RPBE on r2SCAN+rVV10 geometries predicts that single Rh atom on suspended pristine graphene, 4% biaxial tension applied (remark: the same calculation in r2SCAN+rVV10 missed its lab check) has an Eb at the lowest-energy site, relative to the free atom (positive = bound) of 1.32 eV and a transition-state energy relative to the isolated atom, for passage through the sheet of 5.91 eV. HSE06 on r2SCAN+rVV10 geometries gives a 5-layer-thick MoSe2 nanosheet stacked as AbA BcB CaC AbA BcB (site order: bottom to top, uppercase = anion) (remark: not checked against measurements) a Γ-point valence band edge referenced to the upper vacuum level of -5.500 eV, a wavefunction weight on layer 1 from the bottom at the valence band edge Ev of 1 %, a wavefunction weight on layer 2 from the bottom at the valence band edge Ev of 8 %, a wavefunction weight on layer 3 from the bottom at the valence band edge Ev of 30 %, a wavefunction weight on layer 4 from the bottom at the valence band edge Ev of 46 % and a wavefunction weight on layer 5 from the bottom at the valence band edge Ev of 16 %.